DFT results

compound & symmetry & system & theory & calculated gap between the highest occupied and lowest unoccupied levels [eV] \\
\hline
orthorhombic GaAl3Sb4 & Pmm2, #25 & neutral Sb-on-Al antisite defect (Sb_Al) (site 2 of 2), 32-atom simulation cell & DD-r²SCANH & 0.483 \\